At the r2SCAN level, a freestanding nanowire (growth direction [2-1-10], diameter 0.61 nm) of hexagonal Ti [P6_3/mmc] (5 atoms per repeat) shows a proportion of bulk bonds up to 3.45 Å long missing from the unrelaxed as-cut structure of 43 % and a fraction of undercoordinated atoms in the ideal bulk-cut structure of 100 %.